HSE06 predicts that Pb4SBr6 in Imm2 has a calculated band-gap energy of 2.94 eV.

r2SCAN gives PbLa₂NiO₆ in P2₁/c a V/N of 13.6 A^3/atom.

r²SCAN+D4 gives (PHI₃)(PO₂I₂) in P1 a magnetic moment per atom of 0.00 μB per atom.

PBE predicts that MgAlCr₂O₆ in R3 has a magnetic moment per atom of 0.00 μB per atom.

r2SCAN gives thallium pertechnetate in I4₁/amd a V/N of 20.4 A^3/atom.

r²SCAN+rVV10 gives BaAgP in P63/mmc an enthalpy of formation of -0.89 eV per atom.

PBE predicts that GdMg₇ in R-3m has a maximum local moment m_max of 7.19 μB, a magnetic polarization J of 0.00 T, a Fermi-level spin polarization magnitude of 0.0 % and a ferromagnetic stabilization energy relative to the lowest competing magnetic order of -28.3 meV per magnetic atom.

r2SCAN gives EuAuSb in P6₃/mmc a density ρ of 9.67 g cm⁻³, an E_compound − E_competing phases of -76 meV atom⁻¹, a cohesion energy of 3.71 eV per atom and an electronic DOS g(E_F) of 0.13 per eV per atom.

r2SCAN predicts that SrThV2O8 in I-4m2 has a high-frequency dielectric constant ε_∞ (r2SCAN) of 3.88.

r²SCAN+rVV10 predicts that CoPdS2Br2 in P-3m1 has a calculated direct gap E_g^dir of 1.12 eV.

PBE predicts that CePt₃B in P4mm has a density ρ of 14.82 g cm⁻³, an E_compound − E_competing phases of -60 meV atom⁻¹, a cohesion energy of 6.32 eV per atom and an electronic DOS g(E_F) of 1.05 per eV per atom.

HSE06 predicts that K₃TiS₄ in P-42₁c has a calculated band-gap energy of 0.00 eV.

HSE06 predicts that Rb2AgTaS4 in Fddd has a calculated band-gap energy of 3.14 eV.

r2SCAN predicts that LaAuSn in F-43m (spin-restricted) has a shear modulus of 30 GPa and an E of 80 GPa.

PET-MAD, by classical dynamics gives Li₇Si₂O₆(AsO₄) in Cm (element: Li, temperature: 800, vacancies: 2) an activation energy for Li diffusion with 2% Li vacancies from MD with a universal potential of 1.19 eV.

DD-r²SCANH with spin-orbit coupling predicts that ThZrCl₈ in I-4 has a calculated band-gap energy of 4.88 eV.